We ran RPBE//rev-vdW-DF2 on the dissociation step *CHC → *CH + *C on the (100) facet of Rh and found that its activation barrier relative to the adsorbed reactant is 1.21 eV.
We ran optB88-vdW//rev-vdW-DF2 on the bond scission of adsorbed CH₃C(CH₂)NCHCHNC(CH₃)CH₃ that gives CH₃C(CH₃)NCHCHN* and CH₃CCH₂* on the Al-terminated (100) surface of NiAl (remark: the same calculation in rev-vdW-DF2 missed its lab check; the barrier may be too low, as DFT didn't follow the whole path) and found that its activation barrier relative to the adsorbed reactant is 0.74 eV.
When the reaction Ir(EtCp)(cod)* → Ir(cod)* + (EtCp)* on Ir(211) precovered with 7.7 CO per nm² (1.82 nm² cell, cod: 1,5-cyclooctadiene) is calculated with optB88-vdW//rev-vdW-DF2 (remark: the same calculation in rev-vdW-DF2 missed its lab check on clean surfaces' barriers; DFT didn't follow the whole path), the activation barrier relative to the adsorbed reactant is 0.99 eV.
We ran r²SCAN+rVV10//rev-vdW-DF2 on the reaction AlClI* → AlI* + Cl* on Al/Cu-terminated θ-CuAl2(101) (remark: the same calculation in rev-vdW-DF2 missed its lab check; the surface itself rearranges) and found that its activation barrier relative to the adsorbed reactant is 0.36 eV.
When the reaction Ti(N(CH3)2)4* → Ti(CH3NCH2)(N(CH3)2)3* + H* on Si-terminated C54-TiSi2(111) precovered with 7.7 CH3 per nm² (A = 1.82 nm²) is calculated with r²SCAN+rVV10//rev-vdW-DF2 (remark: the same calculation in rev-vdW-DF2 missed its lab check on clean surfaces' barriers; the surface itself rearranges), the activation barrier relative to the adsorbed reactant is 1.87 eV and the E_TS relative to the gas-phase reactant is 1.24 eV.
When the elementary step HCOOH* → CHOH* + O* on Mo(321) precovered with 2.4 cyclopentadienyl groups per nm² (A = 1.67 nm²) is calculated with r²SCAN+rVV10//rev-vdW-DF2 (remark: the same calculation in rev-vdW-DF2 missed its lab check on clean surfaces' barriers; the layer has a lower arrangement that the search missed), the activation barrier relative to the adsorbed reactant is 0.30 eV and the reverse E_a relative to isolated adsorbed products is 1.49 eV.
We ran optB88-vdW//rev-vdW-DF2 on the reaction AlH3(N(CH3)3)* → AlH3* + N(CH3)3* on Ru(0001) precovered with 1.3 hfac per nm² (1.59 nm² cell, hfac: hexafluoroacetylacetonate) (remark: the same calculation in rev-vdW-DF2 missed its lab check on clean surfaces' barriers; it may split as it lands) and found that its activation barrier relative to the adsorbed reactant is 1.87 eV.
We ran r²SCAN+rVV10//rev-vdW-DF2 on the reaction Si2Cl6* → SiCl2SiCl3* + Cl* on Si-terminated PtSi(011) (axes b < a < c) precovered with 5.7 Cl per nm² (A = 1.58 nm²) (remark: the same calculation in rev-vdW-DF2 missed its lab check on clean surfaces' barriers; the surface itself rearranges; DFT didn't follow the whole path) and found that its activation barrier relative to the adsorbed reactant is 2.43 eV and its E_TS relative to the gas-phase reactant is 2.06 eV.
When the SiH₂CH₃–H bond-breaking step SiH₃CH₃* → SiH₂CH₃* + H* on Si-terminated t-MoSi₂(112) with 1.8 C₆H₆ nm⁻² preadsorbed (A = 1.65 nm²) is calculated with optB88-vdW//rev-vdW-DF2 (remark: the same calculation in rev-vdW-DF2 missed its lab check on clean surfaces' barriers), the activation barrier relative to the adsorbed reactant is 0.64 eV.
We ran r²SCAN+rVV10//rev-vdW-DF2 on the reaction Zr(CH3CH(CH2)CH3)Br3* → Zr(CH3C(CH2)CH3)Br3* + H* on Al-terminated D023-ZrAl3(110) (remark: the same calculation in rev-vdW-DF2 missed its lab check; the barrier may be too low, as DFT didn't follow the whole path) and found that its activation barrier relative to the adsorbed reactant is 0.53 eV.
We ran optB88-vdW//rev-vdW-DF2 on the reaction AlH(iPr-amd)* → AlH* + iPr-amd* on Co(0001) (iPr-amd: N,N'-diisopropylacetamidinate) (remark: the same calculation in rev-vdW-DF2 missed its lab check) and found that its activation barrier relative to the adsorbed reactant is 0.57 eV.
We ran optB88-vdW//rev-vdW-DF2 on the reaction SiH2I2* → SiH2I* + I* on Si-terminated tetragonal WSi2(112) precovered with 14.5 Si per nm² (1.24 nm² cell) (remark: the same calculation in rev-vdW-DF2 missed its lab check on clean surfaces' barriers; the surface itself rearranges; the layer rearranges into a lower form than its reference; an adsorbed state may be short-lived; the barrier may be far too high, as the path may not begin at the reactant's lowest pose; the search may have missed a lower arrangement of the layer) and found that its activation barrier relative to the adsorbed reactant is 0.38 eV.